Q: What does PBE give for Sr2ZrNbO6 (P4/mmm) (at 1.5 GPa)?
A: The density of states within about 0.2 eV of the Fermi energy is 0.212 states/eV per atom.

Q: What does LDA give for diamond-structure Pb (Fd-3m)?
A: The density of states within about 0.2 eV of the Fermi energy is 0.287 states/eV per atom and the ⟨vF⟩ is 8.042 10⁵ m/s.

Q: What does PBEsol give for tetragonal ordered Si0.5Sn0.5 (I-4m2, No. 119) (under an applied pressure of 2 GPa)?
A: The density of states within about 0.2 eV of the Fermi energy is 0.394 states/eV per atom and the ⟨vF⟩ is 12.57 10⁵ m/s.

Task: estimate the PBEsol result for tetragonal Ta2Zr2CN3 (P4/mmm, No. 123) (under an applied pressure of 8 GPa).
Answer: density of states within about 0.2 eV of the Fermi energy 0.342 states/eV per atom

Q: What does PBE+D3(BJ) give for trigonal hafnium(IV) telluride (HfTe2) (P-3m1, No. 164)?
A: The density of states within about 0.2 eV of the Fermi energy is 0.297 states/eV per atom and the ⟨vF⟩ is 5.126 10⁵ m/s.

Task: estimate the PBEsol result for orthorhombic nickel monosilicide (NiSi) (Pmmn, No. 59) (-0.75% equibiaxial strain in (001)).
Answer: density of states within about 0.2 eV of the Fermi energy 0.287 states/eV per atom and ⟨vF⟩ 5.794 10⁵ m/s

Task: estimate the PBEsol result for Li3Nb2Ir3B (R3m).
Answer: density of states within about 0.2 eV of the Fermi energy 0.522 states/eV per atom

Q: What does PBEsol give for a 2D sheet of TaMoSe4?
A: The density of states within about 0.2 eV of the Fermi energy is 0.602 states/eV per atom.